Simulation summary

Task: estimate the DFT-HSE06 result for NaAg$_4$Br$_5$ (I4/mmm) (biaxial ε$_∥$ = +1.6%, (001) plane).
Answer: strain along the (001) plane normal -1.536 %